diamond cubic silicon (space group Fd-3m), (Au_{Si} + B_{Si}) complex, charge 0, spin 1, about C1 symmetry, nucleus: Si with 4 Si at 2.35 to 2.36 Å, 6.81 Å from the atom with the most spin; r2SCAN on HSE06 geometries (remark: the ground state is unsure); net spin within the atom's Voronoi cell: 0.031 electrons